Calculated properties

[PBEsol+DMFT] RhSbS in Pmn2_1, uniaxial strain ε = -1.5% along [100]: max. long-lived d moment (PM state) = 0.000 μ_B, max. instantaneous d moment = 1.160 μ_B
[PBEsol+DMFT] CoNiCu2 in P-6m2: max. long-lived d moment (PM state) = 1.008 μ_B, max. instantaneous d moment = 1.646 μ_B, quasi-particle mass in units of the bare band mass = 2.603
[PBEsol+DMFT] MoCoCu2 in P4/mmm: max. long-lived d moment (PM state) = 0.354 μ_B, max. instantaneous d moment = 1.817 μ_B, quasi-particle mass in units of the bare band mass = 1.304
[PBEsol+DMFT] TiS in I4_1md: max. long-lived d moment (PM state) = 0.000 μ_B, max. instantaneous d moment = 1.584 μ_B
[PBEsol+DMFT] TaFe6Ga in P4/mmm, -3% uniaxial strain along [001]: max. long-lived d moment (PM state) = 1.703 μ_B, max. instantaneous d moment = 2.251 μ_B
[PBEsol+DMFT] NiAl in R-3m: max. long-lived d moment (PM state) = 0.043 μ_B, max. instantaneous d moment = 0.960 μ_B, quasi-particle mass in units of the bare band mass = 1.209
[PBEsol+DMFT] PtMn in P4/mmm, +3% biaxial strain in the (100) plane: max. long-lived d moment (PM state) = 3.851 μ_B, max. instantaneous d moment = 3.968 μ_B
[PBEsol+DMFT] ZrTi4Ir in C2/m, +0.75% biaxial strain in the (001) plane: max. long-lived d moment (PM state) = 0.197 μ_B, max. instantaneous d moment = 1.663 μ_B, quasi-particle mass in units of the bare band mass = 1.185
[PBEsol+DMFT] V6IrCo in I4/mmm: max. long-lived d moment (PM state) = 0.528 μ_B, max. instantaneous d moment = 1.887 μ_B, quasi-particle mass in units of the bare band mass = 1.429
[PBEsol+DMFT] Ba2RhPdSn4 in Amm2: max. long-lived d moment (PM state) = 0.052 μ_B, max. instantaneous d moment = 1.095 μ_B, quasi-particle mass in units of the bare band mass = 1.023
[PBEsol+DMFT] KV2S2O in P4/mmm, +1.6% biaxial strain parallel to (001), zero out-of-plane strain: max. long-lived d moment (PM state) = 2.082 μ_B, max. instantaneous d moment = 2.461 μ_B
[PBEsol+DMFT] PdTa2O6 in P4_2/mnm, in the NiTa2O6 lattice: max. long-lived d moment (PM state) = 1.535 μ_B, max. instantaneous d moment = 1.671 μ_B
[PBEsol+DMFT] Co2WSi3 in P-4m2, -0.8% biaxial strain parallel to (001): max. long-lived d moment (PM state) = 0.000 μ_B, max. instantaneous d moment = 1.344 μ_B
[PBEsol+DMFT] Zr10CrW in P-1, -1.6% biaxial strain parallel to (001): max. long-lived d moment (PM state) = 0.850 μ_B, max. instantaneous d moment = 2.143 μ_B, quasi-particle mass in units of the bare band mass = 1.109
[PBEsol+DMFT] Cs2NbI6 in Fm-3m, -2.4% biaxial strain in the (110) plane: max. long-lived d moment (PM state) = 0.993 μ_B, max. instantaneous d moment = 1.756 μ_B
[PBEsol+DMFT] LaMnIn5 in P4/mmm, -0.5% biaxial strain parallel to (100): max. long-lived d moment (PM state) = 2.893 μ_B, max. instantaneous d moment = 3.180 μ_B